r2SCAN meta-GGA run on Al2RuHf6 (space group P-62m) finished: bare conduction-electron plasma energy Ep = 3.48 eV, lowest unscreened intraband plasma energy over electric-field directions = 2.20 eV, first (lowest) plasmon energy = 16.84 eV, solar absorptance at zero transmittance = 44 %, T_lum (film thickness 10 nm) = 25 %, hyperbolic bandwidth = 0.00 eV